Computed values

| formula | symmetry | system | functional | calculated band gap [eV] | experimental value |
|---|---|---|---|---|---|
| zinc blende CdS | No. 216 | - | GW (G₀W₀@PBEsol) | 1.87 | band gap 2.42 eV (sphalerite, 298 K) |
| SnSi2 | I-4m2 | - | HSE06 hybrid DFT | 0.83 | - |
| C2GeSi | No. 186 | with the lattice vectors of TiSiC2 | GW (G₀W₀@PBEsol) | 2.62 | - |
| SrHfMn2Ga10 | Pmmm | +2.4% biaxial strain in the (001) plane | DFT (PBEsol) | 0.00 | - |